{"compound": "isolated slab with 7 metal-atom layers built from bulk P21/c ZrO2 in the (101) orientation", "system": "pristine surface", "method": "r²SCAN+rVV10", "remark": "not checked against measurements", "surface stress σs parallel to the 5.23 Å side of the cell (+ tensile, − compressive) [N/m]": 1.73, "surface stress σs perpendicular to the 5.23 Å cell vector (negative if compressive) [N/m]": -0.02, "absolute off-diagonal component of the surface stress tensor, with one axis along the 5.23 Å cell edge [N/m]": 1.19}